First-principles data

compound & space group & functional & calculated Eg [eV] \\
\hline
K2AgTlI4 & P2/m & sX-LDA & 3.0 \\